First-principles data

vacuum-separated ZrO2 (100) slab containing 8 cation planes and constructed from the tetragonal structure (space group P42/nmc), indexed on a 3.6 × 3.6 × 5.2 Å cell, at +3% biaxial strain, bare by LDA on r2SCAN+rVV10 geometries (remark: not checked against measurements) -> parent-crystal energy at the film's strain, referenced to the bulk monoclinic P21/c phase at zero strain 151.5 meV per cation